amorphous SiO2 with 4.1 OH per nm², carrying the product of O-H* + Mo(C6H6)2 → O-Mo(C6H6)(C6H6·H)*, reaction Mo(C6H6)(C6H6·H)* + H2 → MoH(C6H6)(C6H6·H)* + H* (with that H on an atom that held the fragment, and then MoC12H14 leaves to the gas), 10 Pa gas pressure, 1.45 nm² cell by transition-state theory on r2SCAN+rVV10 (remark: not checked against measurements; a lower path may exist; one patch of a glass that a learned potential made; the precursor's own reaction is doubtful; the slab has a lower form; with estimated vibrations) => Arrhenius activation energy of the surface reaction starting from the adsorbed state at 250 °C 0.69 eV, log10 of the forward prefactor in s⁻¹ at 250 °C, with the adsorbed state as the initial state 11.7, log10[k(250 °C)/s⁻¹] for the adsorbed precursor state reacting 5.1, log10 of the reverse rate constant in s⁻¹ at 250 °C 6.6, log10 of the reaction probability at 250 °C -8.3
amorphous InGaZnO4, O atom (neighbours Zn at 1.97 Å (which has 4 O), Ga at 2.01 Å (6 O), In at 2.11 Å (5 O), In at 2.54 Å (5 O)), defect-free, quenched sample 5, 1 eV broadening, energy scale calibrated to ZnO's measured peak by r2SCAN with a full core hole (remark: such values missed their lab check; a learned potential made the glass) => position of the 5th of 5 absorption peaks at the O K edge 546.1 eV